[r2SCAN+rVV10] La4PSe3 in #139: dNN(La–P) = 2.93 Å, dNN(La–Se) = 3.03 Å
[DFT-r2SCAN] CaZrAs2 in #166: dNN(Zr–As) = 2.76 Å, dNN(Ca–As) = 2.95 Å
[r2SCAN+rVV10] Tl2InAt3 in #71: dNN(In–At) = 3.49 Å, dNN(Tl–At) = 3.52 Å
[r2SCAN+U] CmV(PO4)2 in C2: dNN(P–O) = 1.51 Å, dNN(V–O) = 1.91 Å, dNN(Cm–O) = 2.40 Å
[DFT-r2SCAN] CrMn4Co10Ga5 in #166: dNN(Mn–Co) = 2.41 Å, dNN(Co–Ga) = 2.44 Å, dNN(Cr–Co) = 2.44 Å
[r2SCAN+U] Na3Co(AsO4)(BO3) in #11: dNN(B–O) = 1.33 Å, dNN(As–O) = 1.67 Å, dNN(Co–O) = 1.89 Å, dNN(Na–O) = 2.24 Å
[DFT-r2SCAN] Y3ZnGe3 in #12: dNN(Zn–Ge) = 2.53 Å, nearest-neighbour Ge–Ge distance = 2.64 Å, dNN(Y–Ge) = 2.95 Å
[DFT-r2SCAN] YPdSn3 in #107: dNN(Pd–Sn) = 2.55 Å, dNN(Y–Sn) = 3.39 Å
[r2SCAN+rVV10] KTlBeBr4 in #11: dNN(Be–Br) = 2.17 Å, dNN(K–Br) = 3.20 Å, dNN(Tl–Br) = 3.36 Å
[DFT-r2SCAN] ScCo2Si3 in #12: dNN(Co–Si) = 2.20 Å, dNN(Sc–Si) = 2.76 Å, dNN(Sc–Co) = 2.81 Å
[r2SCAN+rVV10] Rb5OBrCl2 in #71: dNN(Rb–O) = 2.62 Å, dNN(Rb–Cl) = 3.23 Å, dNN(Rb–Br) = 3.75 Å
[DFT-r2SCAN] CaIr3P2 in C2/m: dNN(Ir–P) = 2.27 Å, dNN(Ca–P) = 2.93 Å, dNN(Ca–Ir) = 2.94 Å
[DFT-r2SCAN] Ca4LaIn5 in #123: dNN(Ca–In) = 3.31 Å, dNN(La–In) = 3.43 Å
[DFT-r2SCAN] BaAg6Sn2 in #123: dNN(Ag–Sn) = 2.81 Å, nearest-neighbour Ag–Ag distance = 2.86 Å, dNN(Ba–Sn) = 3.70 Å
[r2SCAN+rVV10] NbTe3 in #11: dNN(Nb–Te) = 2.85 Å
[r2SCAN+rVV10] AuCH5SBr3 in P1: dNN(C–H) = 1.09 Å, dNN(H–S) = 1.36 Å, dNN(H–Br) = 2.26 Å, dNN(Au–Br) = 2.45 Å
[DFT-r2SCAN] ScMgAg4 in #12: dNN(Mg–Ag) = 2.84 Å, nearest-neighbour Ag–Ag distance = 2.88 Å, dNN(Sc–Ag) = 2.90 Å
[DFT-r2SCAN] LaPd2Ag in #166: dNN(Pd–Ag) = 2.73 Å, dNN(La–Pd) = 2.94 Å
[r2SCAN+U] MnAsO4 in Cc: dNN(As–O) = 1.71 Å, dNN(Mn–O) = 1.91 Å
[DFT-r2SCAN] SrAg3Pd4O12 in #204: dNN(Ag–O) = 2.04 Å, dNN(Pd–O) = 2.04 Å, dNN(Sr–O) = 2.70 Å
[r2SCAN+rVV10] Rb2KPaCl8 in P2/m: dNN(Pa–Cl) = 2.55 Å, dNN(Rb–Cl) = 3.07 Å, dNN(K–Cl) = 3.15 Å
[DFT-r2SCAN] WPdB in #63: nearest-neighbour B–B distance = 1.80 Å, dNN(Pd–B) = 2.27 Å, dNN(W–B) = 2.30 Å
[DFT-r2SCAN] MgAu2Sb in #123: nearest-neighbour Au–Au distance = 2.73 Å, dNN(Mg–Sb) = 2.88 Å
[DFT-r2SCAN] MoRuRhPt in Pmmm: dNN(Mo–Ru) = 2.69 Å, dNN(Rh–Pt) = 2.69 Å
[DFT-r2SCAN] FeNi3Ge in #15: dNN(Ni–Ge) = 2.42 Å, dNN(Fe–Ni) = 2.43 Å
[DFT-r2SCAN] PdTi4S8 in C2/m: dNN(Ti–S) = 2.40 Å, dNN(Pd–S) = 2.49 Å
[DFT-r2SCAN] CaNpTcO6 in #163: dNN(Tc–O) = 2.00 Å, dNN(Np–O) = 2.08 Å, dNN(Ca–O) = 2.38 Å
[DFT-r2SCAN] BaPtCuIn5 in #44: dNN(Cu–In) = 2.56 Å, dNN(Pt–In) = 2.64 Å, dNN(Ba–Cu) = 3.58 Å
[DFT-r2SCAN] Sc4Hf2Al3N3 in #15: dNN(Hf–N) = 2.19 Å, dNN(Sc–N) = 2.24 Å, dNN(Hf–Al) = 2.96 Å
[r2SCAN+rVV10] Tl2BaNbBr8 in #10: dNN(Nb–Br) = 2.50 Å, dNN(Tl–Br) = 3.13 Å, dNN(Ba–Br) = 3.21 Å
[DFT-r2SCAN] Ti2TeSe in P21/c: dNN(Ti–Se) = 2.57 Å, dNN(Ti–Te) = 2.74 Å
[DFT-r2SCAN] CaPd6Bi4 in #187: dNN(Pd–Bi) = 2.69 Å, dNN(Ca–Bi) = 3.35 Å